First-principles data

tantalum diffusion in the Rh lattice / RPBE (remark: the same calculation in r2SCAN missed its lab check) / energy of the substitutional Ta above the most stable state of Ta there: 0.00 eV / energy of the pair of substitutional Ta and a vacancy on Rh sites above the most stable state of Ta there: 1.59 eV